{"compound": "Mg2PbSnSe4", "space_group": "Pmm2", "system": "neutral Sn-on-Mg antisite (site 1 of 2), 32-atom cell, from the pure elements", "method": "r²SCAN", "formation enthalpy [eV]": 2.1}
{"compound": "Zr2TiRh3", "space_group": "Immm, orthorhombic", "system": "neutral Rh_i, 36-atom cell, chemical potentials of the pure elements", "method": "GGA-PBEsol", "remark": "doubtful: two programs disagree under PBEsol", "formation enthalpy [eV]": 2.9}
{"compound": "Na3LaCl6", "space_group": "R-3, rhombohedral", "system": "neutral Vac_Na (site 1 of 2), 30-atom cell, chemical potentials of the pure elements", "method": "r2SCAN+D3(BJ)-ATM", "formation enthalpy [eV]": 5.8}
{"compound": "CaLaCo4", "space_group": "F-43m, cubic", "system": "neutral La_Ca, 24-atom cell, chemical potentials of the pure elements", "method": "AM05", "remark": "doubtful: it includes the strain energy of another functional's geometry", "formation enthalpy [eV]": -0.4}
{"compound": "AsP5", "system": "neutral P-on-As antisite in a sheet, 30-atom cell, As-rich", "method": "r²SCAN", "formation enthalpy [eV]": -0.2}
{"compound": "SrAg2GaGe", "space_group": "I4mm, tetragonal", "system": "neutral Vac_Ag, 25-atom cell, chemical potentials of the pure elements", "method": "HSE", "remark": "doubtful: it includes the strain energy of another functional's geometry", "formation enthalpy [eV]": 1.0}
{"compound": "Ga2Al3PAs4", "space_group": "Imm2, orthorhombic", "system": "neutral Vac_Ga (next to 4 As), 30-atom cell, chemical potentials of the pure elements", "method": "r2SCAN+D3(BJ)", "formation enthalpy [eV]": 4.3}
{"compound": "InGaAsSb", "space_group": "Pmm2, orthorhombic", "system": "neutral Vac_As (site 1 of 3), 24-atom cell, chemical potentials of the pure elements", "method": "N12", "remark": "doubtful: it includes the strain energy of another functional's geometry", "formation enthalpy [eV]": 2.2}